With PBEsol, for one domain at 0 K, we obtain for Mg3Ge9B36C (R3m) an abs(d33) of 6.4 pC/N.